According to rev-vdW-DF2, a thin (100)-oriented layer of platinum germanide (PtGe2) (about 12 Å thick) has a calculated E_gap of 0.00 eV.
According to PBE0@PBE, the (11-20) surface plane of trigonal gallium aluminum arsenide (Ga3AlAs4) (space group P3m1) (8.1 Å film) has an ionization potential of 5.98 eV.
According to LAK, a two-dimensional crystal of BiSbSe3 has an EA of 4.52 eV.
At the PET-MAD-S 1.6 (machine-learned potential) level, rhombohedral B2NP (space group R3m) shows a lowest ω_opt(Γ) (< 0 if imaginary) of 307.3 cm-1.